Computed values

nitrogen-on-oxygen substitutional defect in Ga2O3 (amorphous), averaged over sites | HSE06 (relaxed in HSE06) (remark: a learned potential made the glass; not checked against measurements, and a related check on crystals missed) | O-vacancy filling reaction energy vs. ½N2 (q_empty = 0, q_filled = -1, E_F at CBM, favorable below zero) -0.80 eV | O-vacancy filling reaction energy vs. ½N2 (q_empty = +2, q_filled = -1, E_F at CBM, favorable below zero) -2.48 eV
N on O's site in amorphous InGaZnO4, mean over 4 sites with 2 Ga + 1 Zn around the replaced O | HSE (remark: a learned potential made the glass; not checked against measurements, and a related check on crystals missed) | O-vacancy filling reaction energy vs. ½N2 (q_empty = 0, q_filled = -1, E_F at CBM, favorable below zero) 0.34 eV | O-vacancy filling reaction energy vs. ½N2 (q_empty = +2, q_filled = -1, E_F at CBM, favorable below zero) 0.54 eV
substitutional nitrogen impurity (N_O) in amorphous In-Ga-Zn-O of composition In:Ga:Zn = 3:1:2, averaged over sites | r²SCAN (remark: a learned potential made the glass; not checked against measurements, and a related check on crystals missed; the sites that gave a value needn't be typical) | O-vacancy filling reaction energy vs. ½N2 (q_empty = 0, q_filled = -1, E_F at CBM, favorable below zero) 1.03 eV | O-vacancy filling reaction energy vs. ½N2 (q_empty = +2, q_filled = -1, E_F at CBM, favorable below zero) 1.41 eV
N on O's site in amorphous In-Ga-Zn oxide (In:Ga:Zn = 2:1:1), mean over sites | DD-PBE0 (remark: a learned potential made the glass; not checked against measurements, and a related check on crystals missed) | O-vacancy filling reaction energy vs. ½N2 (q_empty = 0, q_filled = -1, E_F at CBM, favorable below zero) 0.08 eV | O-vacancy filling reaction energy vs. ½N2 (q_empty = +2, q_filled = -1, E_F at CBM, favorable below zero) -0.73 eV
F on O's site in amorphous Ga-Zn oxide (Ga:Zn = 1:5), at an O site originally bonded to Zn at 1.90 Å, Zn at 1.95 Å, Zn at 1.99 Å, Zn at 2.06 Å | HISS (remark: a learned potential made the glass; not checked against measurements; one site in one model) | O-vacancy filling reaction energy vs. ½F2 (q_empty = 0, q_filled = +1, E_F at CBM, favorable below zero) -3.99 eV | O-vacancy filling reaction energy vs. ½F2 (q_empty = +2, q_filled = +1, E_F at CBM, favorable below zero) -5.39 eV
nitrogen incorporated in place of oxygen in an amorphous Ga-Zn-O network (Ga-to-Zn ratio of 2 to 1), in place of an O atom that had three Ga nearest neighbors at 1.86, 1.92 and 2.02 Å | r²SCAN (remark: a learned potential made the glass; not checked against measurements, and a related check on crystals missed; one site in one model) | O-vacancy filling reaction energy vs. ½N2 (q_empty = 0, q_filled = -1, E_F at CBM, favorable below zero) -0.82 eV | O-vacancy filling reaction energy vs. ½N2 (q_empty = +2, q_filled = -1, E_F at CBM, favorable below zero) -0.64 eV
substitutional nitrogen impurity (N_O) in amorphous In-Ga-Zn-O of composition In:Ga:Zn = 5:1:6, O site, first shell in the undefected cell: 2 Zn at 2.02, 2.03 Å + 2 In at 2.17, 2.19 Å | HISS (remark: a learned potential made the glass; not checked against measurements, and a related check on crystals missed; one site in one model) | O-vacancy filling reaction energy vs. ½N2 (q_empty = 0, q_filled = -1, E_F at CBM, favorable below zero) 0.14 eV | O-vacancy filling reaction energy vs. ½N2 (q_empty = +2, q_filled = -1, E_F at CBM, favorable below zero) 0.30 eV
substitutional fluorine impurity (F_O) in amorphous In-Ga-Zn-O of composition In:Ga:Zn = 2:1:3, site: O, original neighbors: In 2.10 Å, In 2.10 Å, Zn 2.17 Å, In 2.26 Å | HISS (remark: a learned potential made the glass; not checked against measurements; one site in one model) | O-vacancy filling reaction energy vs. ½F2 (q_empty = 0, q_filled = +1, E_F at CBM, favorable below zero) -5.20 eV | O-vacancy filling reaction energy vs. ½F2 (q_empty = +2, q_filled = +1, E_F at CBM, favorable below zero) -4.84 eV
substitutional nitrogen impurity (N_O) in amorphous In-Ga-Zn-O of composition In:Ga:Zn = 1:2:1, O site originally coordinated by three Zn at 1.93, 1.94 and 2.01 Å and one Ga at 2.02 Å | HSE (remark: a learned potential made the glass; not checked against measurements, and a related check on crystals missed; one site in one model) | O-vacancy filling reaction energy vs. ½N2 (q_empty = 0, q_filled = -1, E_F at CBM, favorable below zero) 0.69 eV | O-vacancy filling reaction energy vs. ½N2 (q_empty = +2, q_filled = -1, E_F at CBM, favorable below zero) 0.95 eV
nitrogen incorporated in place of oxygen in an amorphous In-Zn-O network (In-to-Zn ratio of 1 to 3), O site with d(O–Zn) = 2.02 Å and d(O–In) = 2.11, 2.11, 2.45 Å in the defect-free cell | HISS (remark: a learned potential made the glass; not checked against measurements, and a related check on crystals missed; one site in one model) | O-vacancy filling reaction energy vs. ½N2 (q_empty = 0, q_filled = -1, E_F at CBM, favorable below zero) 0.15 eV | O-vacancy filling reaction energy vs. ½N2 (q_empty = +2, q_filled = -1, E_F at CBM, favorable below zero) 0.60 eV
nitrogen incorporated in place of oxygen in an amorphous In-Zn-O network (In-to-Zn ratio of 2 to 1), in place of an O atom that had three In nearest neighbors at 2.09, 2.09 and 2.12 Å | r²SCAN (remark: a learned potential made the glass; not checked against measurements, and a related check on crystals missed; one site in one model; includes a lasting rearrangement of the glass) | O-vacancy filling reaction energy vs. ½N2 (q_empty = 0, q_filled = -1, E_F at CBM, favorable below zero) 1.79 eV | O-vacancy filling reaction energy vs. ½N2 (q_empty = +2, q_filled = -1, E_F at CBM, favorable below zero) 3.16 eV
substitutional fluorine impurity (F_O) in amorphous In-Ga-Zn-O of composition In:Ga:Zn = 1:3:2, in place of an O atom that had three Ga nearest neighbors at 1.85, 1.87 and 1.89 Å | r²SCAN (remark: a learned potential made the glass; not checked against measurements; one site in one model) | O-vacancy filling reaction energy vs. ½F2 (q_empty = 0, q_filled = +1, E_F at CBM, favorable below zero) -3.62 eV | O-vacancy filling reaction energy vs. ½F2 (q_empty = +2, q_filled = +1, E_F at CBM, favorable below zero) -2.98 eV
substitutional nitrogen impurity (N_O) in amorphous In-Ga-Zn-O of composition In:Ga:Zn = 2:1:2, O site with d(O–Ga) = 1.82 Å and d(O–In) = 2.17, 2.27, 2.31 Å in the defect-free cell | HISS (remark: a learned potential made the glass; not checked against measurements, and a related check on crystals missed; one site in one model) | O-vacancy filling reaction energy vs. ½N2 (q_empty = 0, q_filled = -1, E_F at CBM, favorable below zero) -0.97 eV | O-vacancy filling reaction energy vs. ½N2 (q_empty = +2, q_filled = -1, E_F at CBM, favorable below zero) -1.56 eV
nitrogen incorporated in place of oxygen in an amorphous In-Zn-O network (In-to-Zn ratio of 5 to 1), site: O, original bonds: O–Zn 1.87 Å, O–Zn 1.91 Å, O–In 2.03 Å | DD-PBE0 (remark: a learned potential made the glass; not checked against measurements, and a related check on crystals missed; one site in one model) | O-vacancy filling reaction energy vs. ½N2 (q_empty = 0, q_filled = -1, E_F at CBM, favorable below zero) 1.52 eV | O-vacancy filling reaction energy vs. ½N2 (q_empty = +2, q_filled = -1, E_F at CBM, favorable below zero) 1.34 eV
substitutional nitrogen impurity (N_O) in amorphous In-Ga-Zn-O of composition In:Ga:Zn = 2:3:1, parent site O, CN = 3: Ga (1.87 Å), In (2.12 Å), In (2.14 Å) | HSE (remark: a learned potential made the glass; not checked against measurements, and a related check on crystals missed; one site in one model) | O-vacancy filling reaction energy vs. ½N2 (q_empty = 0, q_filled = -1, E_F at CBM, favorable below zero) 0.79 eV | O-vacancy filling reaction energy vs. ½N2 (q_empty = +2, q_filled = -1, E_F at CBM, favorable below zero) 0.55 eV
nitrogen incorporated in place of oxygen in an amorphous In-Ga-O network (In-to-Ga ratio of 3 to 1), O site, first shell in the undefected cell: 2 Ga at 1.84, 1.98 Å + 2 In at 2.24, 2.43 Å | r²SCAN (remark: a learned potential made the glass; not checked against measurements, and a related check on crystals missed; one site in one model) | O-vacancy filling reaction energy vs. ½N2 (q_empty = 0, q_filled = -1, E_F at CBM, favorable below zero) 0.51 eV | O-vacancy filling reaction energy vs. ½N2 (q_empty = +2, q_filled = -1, E_F at CBM, favorable below zero) 1.75 eV